Computed values

- AlGaAs2 (space group Cm): PET-MAD-S 1.6+D3(BJ) (machine-learned potential) mean atomic volume 22.5 Å^3/atom
- cubic Ge5 N8 Si1 (space group F-43m, cubic), neutral vacancy on the N sublattice (VN) (next to 3 Ge and 1 Si), 28-atom cell, chemical potentials of the pure elements: vdW-DF (remark: doubtful: it includes the strain energy of another functional's geometry) E_f 3.16 eV
- (11-20)-oriented trigonal As1 Ga1 In1 N1 surface (space group P3m1, trigonal), 3.8 Å slab: PBEsol γ_surf 0.50 J/m2
- cubic AlN (aluminum nitride) (space group F-43m, cubic): SevenNet-l3i5 (machine-learned potential) formation enthalpy -1.44 eV per atom; vs expt.: AlN (P63mc): formation enthalpy -318 kJ/mol (298.15 K)
- (11-20)-oriented hexagonal Bi1 Pd1 surface (space group P6_3/mmc, hexagonal), 4.3 Å slab: WC DOS within ~0.2 eV of E_F 0.631 states/eV per atom
- Pt4GeSi3 (space group Pmc21), neutral Pt interstitial, 32-atom cell: PBEsol DOS within ~0.4 eV of E_F 0.253 states/eV per atom
- orthorhombic TeO2 (tellurium dioxide) (space group P2_12_12_1, orthorhombic), (010) surface plane, 4.9 Å slab: PBE conduction band minimum below the vacuum level 2.13 eV
- cinnabar-type mercury selenide (space group P3_121, trigonal): PBEsol lattice parameter a 4.261 Å, lattice constant c 9.673 Å, ρ 9.155 g/cm³, ⟨d_NN⟩ 2.537 Å, min. internuclear distance 2.537 Å; vs expt.: HgSe (F-43m): density 8.25 g/cm³ (300 K)
- HfS2 (space group P63mc), sheet, 4 layers: PET-OMAD-S+D3(BJ) (machine-learned potential) cleavage energy 0.65 J/m2
- orthorhombic tridymite (SiO2) (space group C2221), (110) surface, 13.2 Å film: PBE conduction band minimum below the vacuum level 4.94 eV; vs expt.: SiO2 (amorphous): electron affinity 0.9 eV (298 K)
- monoclinic S4 Sn1 V1 (space group P2/m, monoclinic), nanosheet, 2 layers thick: LDA DOS within ~0.2 eV of E_F 0.459 states/eV per atom, spin polarization near E_F 35.88 %, maximum spin magnetic moment on a single atom 0.530 μ_B
- Sb8SeSTe10 (space group P-1): PET-OMAD-S+D3(BJ) (machine-learned potential) formation enthalpy -0.15 eV per atom
- orthorhombic Nb1 O8 Ti2 W1 (space group Cmmm, orthorhombic), neutral vacancy on the O sublattice (VO) (next to 2 Ti and 1 W), cell size N_atoms = 24: PBEsol DOS within ~0.4 eV of E_F 0.466 states/eV per atom
- zinc-blende SiGe (space group F-43m), (110) surface, 5.9 Å film, hydrogen-capped: r²SCAN γ (relative to bulk and molecular H2) 0.241 J/m2
- CoMnN2 (space group R3m), (11-20) surface, 6.0 Å film: PBEsol (remark: doubtful) ⟨d_NN⟩ 1.748 Å, extent of the slab's atomic coordinates along the surface normal 4.592 Å, min. internuclear distance 1.682 Å
- orthorhombic Co1 Ni1 Si8 Ti2 (space group Cmmm, orthorhombic), Sc incorporated on the Ti sublattice (ScTi), 1/4 substitution: PET-OMat-S (machine-learned potential) substitutional energy 0.06 eV
- CdZnSeTe (space group R3m): r²SCAN lattice parameter a 4.332 Å, lattice constant c 21.18 Å, ρ 5.561 g/cm³, ⟨d_NN⟩ 2.553 Å, min. internuclear distance 2.451 Å
- (010)-oriented orthorhombic Al1 In1 N2 surface (space group Pmc2_1, orthorhombic), 11.6 Å slab: LDA conduction band minimum below the vacuum level 4.57 eV
- orthorhombic SrLaGaO4 (strontium lanthanum gallate) (space group Imm2, orthorhombic), neutral Ga-on-Sr antisite defect (GaSr), -1.5% biaxial strain in the (100) plane, 35-atom supercell: PBEsol mean outward relaxation of the nearest neighbours around the defect 0.002 Å, largest host-atom relaxation distance 0.338 Å
- trigonal Si2 Sn1 (space group P3m1, trigonal), neutral vacancy on the Sn sublattice (VSn) (site 2 of 2), cell size N_atoms = 24: PW91 calculated ε(lowest unoccupied) − ε(highest occupied) 0.000 eV
- monoclinic Sb4 Se3 Te3 (space group Cm, monoclinic), nanosheet, 2 layers thick: PBE+D3(BJ) calculated E_gap 0.31 eV; vs expt.: bulk Sb2Se1.5Te1.5 (alloy): optical gap 0.09 eV (optical properties)
- monoclinic Hf1 S2 Se2 Sn1 (space group Cm, monoclinic), Cl incorporated on the Se sublattice (ClSe) (site 3 of 3), with 25% chlorine: PBEsol lattice parameter a 13.12 Å, cell length b 7.387 Å, lattice constant c 7.328 Å, mean distance between the dopant and its 3 nearest neighbours 2.744 Å, per-atom volume change ΔV/V_0 1.930 %
- hexagonal B2 Co3 Zr1 (space group P6/mmm, hexagonal): PBE calculated E_gap 0.00 eV
- Ag2Cu2Al (space group I4mm), (110) surface, 6.3 Å film: PBE+D4 calculated E_gap 0.00 eV
- MgZnO2 (space group C2/m), (010) surface, 7.5 Å film: RPBE conduction band minimum below the vacuum level 3.14 eV
- B2 ScAg (space group Pm-3m), (110) surface, 12.2 Å film: PBE DOS within ~0.2 eV of E_F 1.063 states/eV per atom
- orthorhombic O9 Pb3 Ti2 Zr1 (space group Pmm2, orthorhombic), neutral vacancy on the O sublattice (VO) (site 2 of 6), 30-atom cell, chemical potentials of the pure elements: PBE E_f 4.61 eV
- AlAs (aluminum arsenide), slab model of the (110) surface, thickness ≈ 8 Å: HSE06 calculated E_gap 1.81 eV
- HfCoNiSi2 (space group C2/m): r²SCAN lattice parameter a 10.33 Å, cell length b 3.699 Å, lattice constant c 7.398 Å, ρ 8.864 g/cm³, ⟨d_NN⟩ 2.350 Å, angle between the a and c axes of the conventional cell 110.9 degrees
- NiSi2 (space group Fm-3m), Co substituting for Ni, 1 in 8: LDA DOS within ~0.4 eV of E_F 0.238 states/eV per atom
- Al2TaNbN4O2 (space group P1), neutral O vacancy (next to 1 Al and 1 Ta), 30-atom cell: PBE0 calculated max. energy gap near E_F 3.369 eV, calculated ε(lowest unoccupied) − ε(highest occupied) 3.369 eV
- (110)-oriented tetragonal C3 Hf1 Nb1 Ta1 surface (space group I4mm, tetragonal), 4.5 Å slab: PBEsol workfunction 3.31 eV